First-principles data

Q: What does MACE-MPA-0 (machine-learned potential) give for CoNiGe₂(0 1 0) (Pmc2₁) (11.9 Å film)?
A: The surface energy σ is 1.83 J/m^2.

Task: estimate the PBE result for L11 CoPt(101̄0) (6.2 Å film).
Answer: surface energy σ 1.88 J/m^2

Q: What does r2SCAN+D3(BJ) give for a 2D form of HfSn₃S₈ (C2/m) (1 layer)?
A: The computed lowest direct bandgap is 1.655 eV.

Task: estimate the PET-OMAD-S (machine-learned potential) result for ordered Hf₀.₅Ti₀.₅Ge(0 1 0) (P2₁/m) (5.7 Å film).
Answer: surface energy σ 1.65 J/m^2

Q: What does PBEsol give for the (110) surface of α-CsCl (Pm-3m) (14.4 Å film)?
A: The ⟨dNN⟩ is 3.489 Å, the film thickness measured between the outermost atomic centers is 11.44 Å and the closest atom–atom distance is 3.478 Å.

Task: estimate the PBEsol result for P substituting for Te (site 5 of 6) in a sheet of InSb3Te6 (16.7% P).
Answer: unit-cell edge length a 4.085 Å, lattice parameter b 7.118 Å, vertical distance between the top and bottom atoms 7.466 Å, average distance from the dopant site to its 3 nearest neighbors 2.639 Å and relative change in area per atom -5.416 %

Q: What does PBEsol give for W4Co4B2AsP (Pm)?
A: The average distance between P and its 9 nearest neighbours is 2.393 Å and the average distance between As and its 9 nearest neighbours is 2.458 Å.

Q: What does r²SCAN give for the Co_{Mn} defect (site 2 of 2) in Mn₃AgN (C222) (1 in 18) (remark: doubtful)?
A: The density of states within about 0.4 eV of the Fermi energy is 0.457 states/eV per atom, the spin polarisation in the vicinity of the Fermi level is -1.84 %, the total magnetic moment per cell is 3.977 μ_B and the largest local magnetic moment (spin contribution) is 3.092 μ_B.